Si0.65625Ge0.34375/Si0.84375Ge0.15625 on Si(001) by HSE06 + spin-orbit coupling → electron barrier from the first layer into the second -0.0702 eV, hole barrier from the first layer into the second 0.196 eV, computed first layer's gap 0.875 eV, computed second layer's gap 1.00 eV
GaAs/Al0.5625Ga0.4375As on In0.125Al0.875As(001) by HSE06 + spin-orbit coupling → electron barrier from the first layer into the second 0.381 eV, hole barrier from the first layer into the second 0.341 eV, computed first layer's gap 1.14 eV, computed second layer's gap 1.86 eV
β-In$_{0.25}$Ga$_{1.75}$O$_{3}$/β-Al$_{0.25}$In$_{0.5}$Ga$_{1.25}$O$_{3}$ interface (substrate: β-In$_{0.25}$Ga$_{1.75}$O$_{3}$(001)) by a dielectric-dependent hybrid + spin-orbit coupling → electron barrier from the first layer into the second 0.0272 eV, computed first layer's gap 4.74 eV, computed second layer's gap 4.63 eV
MgS$_{0.125}$Te$_{0.875}$/Hg$_{0.4375}$Cd$_{0.5625}$Te interface (substrate: Hg$_{0.3125}$Mg$_{0.6875}$Te(001)) by HSE06 + spin-orbit coupling → electron barrier from the first layer into the second -1.35 eV, hole barrier from the first layer into the second -0.882 eV, computed first layer's gap 2.74 eV, computed second layer's gap 0.507 eV
In0.75Al0.25P/In0.75Ga0.25P on AlP0.5625Sb0.4375(001) by HSE06 + spin-orbit coupling → electron barrier from the first layer into the second -0.286 eV, hole barrier from the first layer into the second -0.113 eV, computed first layer's gap 1.97 eV, computed second layer's gap 1.57 eV
Al$_{0.3125}$Ga$_{0.6875}$As/Al$_{0.25}$Ga$_{0.75}$As$_{0.375}$P$_{0.625}$ interface (substrate: GaAs(001)) by HSE06 + spin-orbit coupling → electron barrier from the first layer into the second -0.0815 eV, hole barrier from the first layer into the second 0.140 eV, computed first layer's gap 1.72 eV, computed second layer's gap 1.78 eV
In0.75Al0.25P/In0.5625Ga0.4375As on InP(001) by HSE06 + spin-orbit coupling → electron barrier from the first layer into the second -0.656 eV, hole barrier from the first layer into the second -0.502 eV, computed first layer's gap 1.76 eV, computed second layer's gap 0.601 eV
CdS$_{0.25}$Te$_{0.75}$/Cd$_{0.4375}$Mg$_{0.5625}$Te interface (substrate: Cd$_{0.9375}$Mg$_{0.0625}$Te(001)) by HSE06 + spin-orbit coupling → electron barrier from the first layer into the second 0.778 eV, hole barrier from the first layer into the second 0.302 eV, computed first layer's gap 1.06 eV, computed second layer's gap 2.14 eV
Si/Si$_{0.53125}$Ge$_{0.46875}$ interface (substrate: Si$_{0.75}$Ge$_{0.25}$(110)) by HSE06 + spin-orbit coupling → electron barrier from the first layer into the second 0.213 eV, hole barrier from the first layer into the second -0.383 eV, computed first layer's gap 1.05 eV, computed second layer's gap 0.882 eV
Si$_{0.8125}$Ge$_{0.1875}$/Si$_{0.03125}$Ge$_{0.96875}$ interface (substrate: Si$_{0.28125}$Ge$_{0.71875}$(001)) by HSE06 + spin-orbit coupling → electron barrier from the first layer into the second 0.578 eV, hole barrier from the first layer into the second -0.545 eV, computed first layer's gap 0.707 eV, computed second layer's gap 0.740 eV
GaAs0.9375P0.0625/Ge0.9375Sn0.0625 on Ge(110) by HSE06 + spin-orbit coupling (remark: this method failed a lab check: barrier for electrons) → electron barrier from the first layer into the second -0.122 eV
SrSn0.5Ti0.5O3/AgNbO3 on SrTiO3(001) by a dielectric-dependent hybrid + spin-orbit coupling (remark: this method failed a lab check: barrier for electrons) → electron barrier from the first layer into the second -1.89 eV
InAs$_{0.875}$P$_{0.125}$/InAs$_{0.125}$P$_{0.875}$ interface (substrate: GaSb(001)) by HSE06 + spin-orbit coupling → electron barrier from the first layer into the second 0.353 eV, hole barrier from the first layer into the second 0.161 eV, computed first layer's gap 0.344 eV, computed second layer's gap 0.858 eV
Ge/Al0.3125Ga0.6875As0.4375P0.5625 on GaAs(110) by HSE06 + spin-orbit coupling (remark: this method failed a lab check: barrier for electrons) → electron barrier from the first layer into the second 0.270 eV
In$_{0.6875}$Ga$_{0.3125}$As/In$_{0.3125}$Al$_{0.6875}$As interface (substrate: In$_{0.5}$Al$_{0.5}$As(001)) by HSE06 + spin-orbit coupling → electron barrier from the first layer into the second 0.898 eV, hole barrier from the first layer into the second 0.350 eV, computed first layer's gap 0.479 eV, computed second layer's gap 1.73 eV
In$_{0.5625}$Al$_{0.1875}$Ga$_{0.25}$As$_{0.4375}$P$_{0.5625}$/In$_{0.625}$Ga$_{0.375}$As$_{0.125}$P$_{0.875}$ interface (substrate: InP(001)) by HSE06 + spin-orbit coupling → electron barrier from the first layer into the second -0.0606 eV, hole barrier from the first layer into the second 0.00321 eV, computed first layer's gap 1.29 eV, computed second layer's gap 1.23 eV
In$_{0.3125}$Ga$_{0.6875}$Sb/In$_{0.375}$Al$_{0.625}$Sb interface (substrate: InAs(001)) by HSE06 + spin-orbit coupling → electron barrier from the first layer into the second 0.517 eV, hole barrier from the first layer into the second 0.265 eV, computed first layer's gap 0.362 eV, computed second layer's gap 1.14 eV
In0.375Ga0.625As/GaAs on GaAs(001) by HSE06 + spin-orbit coupling → electron barrier from the first layer into the second 0.328 eV, hole barrier from the first layer into the second 0.154 eV, computed first layer's gap 0.823 eV, computed second layer's gap 1.30 eV
Al0.5625Ga0.4375As/GaP on GaAs0.5P0.5(001) by HSE06 + spin-orbit coupling → electron barrier from the first layer into the second -0.0429 eV, hole barrier from the first layer into the second 0.175 eV, computed first layer's gap 1.78 eV, computed second layer's gap 1.91 eV
In$_{0.625}$Ga$_{0.375}$As/In$_{0.375}$Al$_{0.375}$Ga$_{0.25}$As$_{0.3125}$Sb$_{0.6875}$ interface (substrate: In$_{0.625}$Al$_{0.375}$As(001)) by HSE06 + spin-orbit coupling → electron barrier from the first layer into the second 0.854 eV, hole barrier from the first layer into the second -0.515 eV, computed first layer's gap 0.514 eV, computed second layer's gap 0.853 eV
AlSb/InAs interface (substrate: GaSb(001)) by HSE06 + spin-orbit coupling → electron barrier from the first layer into the second -1.39 eV, hole barrier from the first layer into the second 0.195 eV, computed first layer's gap 1.46 eV, computed second layer's gap 0.263 eV [measured: the interface of AlSb with InAs: conduction band offset = 1.35 eV (in size), valence band offset = 0.18 eV (in size, film, strained InAs grown on AlSb, X-ray photoemission spectroscopy)]
Al$_{0.875}$Ga$_{0.125}$As$_{0.5}$Sb$_{0.5}$/In$_{0.75}$Al$_{0.0625}$Ga$_{0.1875}$As interface (substrate: InP(001)) by HSE06 + spin-orbit coupling → electron barrier from the first layer into the second -0.973 eV, hole barrier from the first layer into the second -0.0266 eV, computed first layer's gap 1.56 eV, computed second layer's gap 0.558 eV
Hg0.25Mg0.75Se0.625Te0.375/CdSe0.5625Te0.4375 on CdS0.5Te0.5(001) by HSE06 + spin-orbit coupling → electron barrier from the first layer into the second -0.338 eV, hole barrier from the first layer into the second -0.325 eV, computed first layer's gap 1.80 eV, computed second layer's gap 1.13 eV
KNbO3/LaGa0.25Sc0.75O3 on LaScO3(001) by a dielectric-dependent hybrid + spin-orbit coupling (remark: this method failed a lab check: barrier for electrons) → electron barrier from the first layer into the second 3.30 eV
In$_{0.6875}$Ga$_{0.3125}$As/InAs$_{0.25}$P$_{0.75}$ interface (substrate: In$_{0.625}$Al$_{0.375}$As(001)) by HSE06 + spin-orbit coupling → electron barrier from the first layer into the second 0.303 eV, hole barrier from the first layer into the second 0.316 eV, computed first layer's gap 0.464 eV, computed second layer's gap 1.08 eV
In0.25Ga0.75P/Al0.8125Ga0.1875As0.125P0.875 on GaP(110) by HSE06 + spin-orbit coupling → electron barrier from the first layer into the second -0.261 eV, hole barrier from the first layer into the second 0.514 eV, computed first layer's gap 1.80 eV, computed second layer's gap 2.05 eV
Al0.3125Ga0.6875As0.0625Sb0.9375/InAs on GaSb(110) by HSE06 + spin-orbit coupling → electron barrier from the first layer into the second -1.13 eV, hole barrier from the first layer into the second 0.448 eV, computed first layer's gap 0.939 eV, computed second layer's gap 0.253 eV
In$_{0.5}$Ga$_{0.5}$As$_{0.125}$Sb$_{0.875}$/InAs$_{0.1875}$P$_{0.5}$Sb$_{0.3125}$ interface (substrate: GaSb(001)) by HSE06 + spin-orbit coupling → electron barrier from the first layer into the second -0.300 eV, hole barrier from the first layer into the second 0.564 eV, computed first layer's gap 0.248 eV, computed second layer's gap 0.512 eV
In0.125Ga0.875As/In0.5625Ga0.4375As0.5625P0.4375 on GaAs(001) by HSE06 + spin-orbit coupling → electron barrier from the first layer into the second -0.0420 eV, hole barrier from the first layer into the second 0.103 eV, computed first layer's gap 1.09 eV, computed second layer's gap 1.15 eV
In$_{0.375}$Ga$_{0.625}$P/AlAs$_{0.25}$P$_{0.75}$ interface (substrate: GaAs(001)) by HSE06 + spin-orbit coupling → electron barrier from the first layer into the second -0.438 eV, hole barrier from the first layer into the second 0.357 eV, computed first layer's gap 1.95 eV, computed second layer's gap 1.87 eV
BaHf$_{0.25}$Sn$_{0.75}$O$_{3}$/BaZrO$_{3}$ interface (substrate: BaSnO$_{3}$(001)) by a dielectric-dependent hybrid + spin-orbit coupling (remark: this method failed a lab check: barrier for electrons) → electron barrier from the first layer into the second 0.817 eV
Si0.28125Ge0.71875/Si0.125Ge0.875 on Ge(001) by HSE06 + spin-orbit coupling → electron barrier from the first layer into the second 0.130 eV, hole barrier from the first layer into the second -0.0929 eV, computed first layer's gap 0.774 eV, computed second layer's gap 0.811 eV